First-principles data

Ge4TeSe3 (110) surface (Pmn2_1), half a layer of Te termination above Ge by r²SCAN+rVV10 -> γ_surf 0.35 J/m^2
SrRuF6 (10-1) surface (P-1), F termination above F and F by DFT-r2SCAN -> γ_surf 0.24 J/m^2
BaMg2Pt2 (103) surface (I4/mmm), Mg termination above Pt by DFT-r2SCAN -> γ_surf 0.83 J/m^2
zinc-blende indium antimonide (110) surface (F-43m), InSb termination above InSb by r²SCAN+rVV10 -> γ_surf 0.55 J/m^2
popovite (Cu5O2(AsO4)2), (001) face, Cu termination above O by DFT-r2SCAN -> γ_surf 0.67 J/m^2
TbCrTeO6 (0001) surface (P-31c), half a layer of Tb termination above 3 O by r²SCAN+U -> γ_surf 1.52 J/m^2
Mo2As3 (100) surface (C2/m), As termination above As and As by DFT-r2SCAN -> γ_surf 0.74 J/m^2
Mn2Au (001) surface (I4/mmm), half a layer of Au termination above Mn by DFT-r2SCAN -> γ_surf 1.93 J/m^2
LiCa2InGe2 (Pnma), (101) surface, ending in Li over LiGe by DFT-r2SCAN -> γ_surf 0.95 J/m^2
VCrB3 (010) surface (Cmcm), Cr termination above B by DFT-r2SCAN -> γ_surf 2.75 J/m^2
NbIr (Pmma), (001) surface, ending in Nb over 2 Ir by DFT-r2SCAN -> γ_surf 2.47 J/m^2
HoIn3 (111) surface (Pm-3m), HoIn3 termination above HoIn3 by DFT-r2SCAN -> γ_surf 0.70 J/m^2
tungsten tetraboride (10-10) surface (P6_3/mmc), WB4 termination above WB4 by DFT-r2SCAN -> γ_surf 2.97 J/m^2
Ta5Ge3 (100) surface (I4/mcm), Ta termination above Ge by DFT-r2SCAN -> γ_surf 2.42 J/m^2
SrGeO3 (P-1), (010) surface, ending in 3 O over 2 Sr by DFT-r2SCAN -> γ_surf 0.44 J/m^2
SrGaMoO5 (110) surface (C2/c), O termination above Sr by r²SCAN+U -> γ_surf 0.70 J/m^2